DFT results

calcium metaniobate (CaNb2O6) (#12) | PBEsol+DMFT | maximum long-time d-shell magnetic moment in the paramagnetic phase 0.055 μB | largest instantaneous d-shell magnetic moment 1.368 μB
niobium diphosphide (NbP2) (#12), (001) in-plane biaxial strain of -0.5% | PBEsol+DMFT | maximum long-time d-shell magnetic moment in the paramagnetic phase 0.000 μB | largest instantaneous d-shell magnetic moment 1.695 μB | quasiparticle mass enhancement 1.045
CuTi3 (#223) | PBEsol+DMFT | maximum long-time d-shell magnetic moment in the paramagnetic phase 0.266 μB | largest instantaneous d-shell magnetic moment 1.678 μB | quasiparticle mass enhancement 1.271
ZrTiAs (I4/mmm) | PBEsol+DMFT | maximum long-time d-shell magnetic moment in the paramagnetic phase 0.222 μB | largest instantaneous d-shell magnetic moment 1.644 μB | quasiparticle mass enhancement 1.200
Pd2Mn (#12) | PBEsol+DMFT (remark: not the ground state) | maximum long-time d-shell magnetic moment in the paramagnetic phase 4.090 μB | largest instantaneous d-shell magnetic moment 4.167 μB
Zr2CrFe3 (R-3m) | PBEsol+DMFT (remark: not the ground state) | maximum long-time d-shell magnetic moment in the paramagnetic phase 0.946 μB | largest instantaneous d-shell magnetic moment 2.350 μB | quasiparticle mass enhancement 2.096
In3RhMg2 (#166) | PBEsol+DMFT | maximum long-time d-shell magnetic moment in the paramagnetic phase 0.041 μB | largest instantaneous d-shell magnetic moment 1.077 μB | quasiparticle mass enhancement 1.038
RuTiAl (I4mm) | PBEsol+DMFT | maximum long-time d-shell magnetic moment in the paramagnetic phase 0.312 μB | largest instantaneous d-shell magnetic moment 1.612 μB | quasiparticle mass enhancement 1.236
Ir3Ru (#123), keeping the FeIr3 lattice | PBEsol+DMFT | maximum long-time d-shell magnetic moment in the paramagnetic phase 0.104 μB | largest instantaneous d-shell magnetic moment 1.546 μB | quasiparticle mass enhancement 1.058
nickel perrhenate (NiRe2O8) (#164), (0001) in-plane biaxial strain of +1% | PBEsol+DMFT | maximum long-time d-shell magnetic moment in the paramagnetic phase 1.819 μB | largest instantaneous d-shell magnetic moment 1.881 μB
Zn3RhCa2 (#166) | PBEsol+DMFT | maximum long-time d-shell magnetic moment in the paramagnetic phase 0.051 μB | largest instantaneous d-shell magnetic moment 0.984 μB | quasiparticle mass enhancement 1.027
ordered W0.5Mo0.5S1.75Se0.25 (#156), (0001) in-plane biaxial strain of +1.5% | PBEsol+DMFT | maximum long-time d-shell magnetic moment in the paramagnetic phase 0.081 μB | largest instantaneous d-shell magnetic moment 1.741 μB
VInO2 (#166) | PBEsol+DMFT | maximum long-time d-shell magnetic moment in the paramagnetic phase 1.903 μB | largest instantaneous d-shell magnetic moment 2.137 μB
ZrMoGeS6 (P3m1) | PBEsol+DMFT | maximum long-time d-shell magnetic moment in the paramagnetic phase 0.255 μB | largest instantaneous d-shell magnetic moment 1.857 μB | quasiparticle mass enhancement 1.248
Al2NiAg3La2 (#156) | PBEsol+DMFT | maximum long-time d-shell magnetic moment in the paramagnetic phase 0.081 μB | largest instantaneous d-shell magnetic moment 0.993 μB | quasiparticle mass enhancement 1.066
Pt2FeNb (#123), keeping the NbZnPt2 lattice | PBEsol+DMFT | maximum long-time d-shell magnetic moment in the paramagnetic phase 1.460 μB | largest instantaneous d-shell magnetic moment 2.250 μB | quasiparticle mass enhancement 2.733
AlPtRhHf (#119) | PBEsol+DMFT | maximum long-time d-shell magnetic moment in the paramagnetic phase 0.023 μB | largest instantaneous d-shell magnetic moment 1.187 μB | quasiparticle mass enhancement 1.035
Pt3Ru (#123) | PBEsol+DMFT | maximum long-time d-shell magnetic moment in the paramagnetic phase 0.248 μB | largest instantaneous d-shell magnetic moment 1.594 μB | quasiparticle mass enhancement 1.106
ScTiMn4 (F-43m), -3% biaxial strain in the (111) plane, other dimensions held | PBEsol+DMFT | maximum long-time d-shell magnetic moment in the paramagnetic phase 0.539 μB | largest instantaneous d-shell magnetic moment 2.047 μB | quasiparticle mass enhancement 1.489
In2Ni (#225), keeping the PdIn2 lattice | PBEsol+DMFT | maximum long-time d-shell magnetic moment in the paramagnetic phase 0.057 μB | largest instantaneous d-shell magnetic moment 0.962 μB | quasiparticle mass enhancement 1.207
ZnRuBa2O6 (#225), ε_[111] = -2%, uniaxial | PBEsol+DMFT (remark: not the ground state) | maximum long-time d-shell magnetic moment in the paramagnetic phase 1.354 μB | largest instantaneous d-shell magnetic moment 2.063 μB | quasiparticle mass enhancement 2.062
Fe2BaC2 (#139) | PBEsol+DMFT | maximum long-time d-shell magnetic moment in the paramagnetic phase 0.224 μB | largest instantaneous d-shell magnetic moment 1.705 μB | quasiparticle mass enhancement 1.297
PdSnTe2 (R-3m) | PBEsol+DMFT | maximum long-time d-shell magnetic moment in the paramagnetic phase 0.052 μB | largest instantaneous d-shell magnetic moment 0.738 μB | quasiparticle mass enhancement 1.028
Ga2Ti6N (#139) | PBEsol+DMFT | maximum long-time d-shell magnetic moment in the paramagnetic phase 0.242 μB | largest instantaneous d-shell magnetic moment 1.639 μB | quasiparticle mass enhancement 1.301